Computed values

hybrid DFT (HSE06) gives La3Pb2Ga (space group P-3m1) a density of states within about 0.2 eV of the Fermi level of 0.768 states/eV per atom.
DFT (r2SCAN) predicts that Cu$_2$InScSe$_3$S (space group P1) (remark: without LO-TO splitting) has a highest zone-center phonon frequency of 344 cm⁻¹.